Calculated properties

Calculations on tetragonal silver gold fluoride (AgAuF4) [I4/mcm, No. 140] with DFT (PBEsol) yield a calculated E_g^dir of 0.721 eV.

With SevenNet-l3i5 (machine-learned potential), we obtain for monoclinic intermetallic Zr2Cr2WRe [C2/m, No. 12] an E_form of -0.19 eV per atom.

With DFT-LDA, we obtain for ZrNiSi2 [Pmn21] (+0.8% biaxial strain in the (001) plane) an average volume per atom of 13.8 Å^3/atom.

With DFT-LDA, we obtain for trigonal gallium indium nitride (Ga5InN6) [P3m1, No. 156] a CBM effective mass of 0.13 m0.